- bare bixbyite Y2O3(111): PBEsol ΔSCF on r2SCAN+rVV10 geometries (remark: its lab check passed, but had no case like this; its calibration, in a metal, may not carry over) yttrium 3d5/2 ionisation energy (interior line, approx. 4 Å below the surface, relative to vacuum, calibrated against a single measured line) 160.67 eV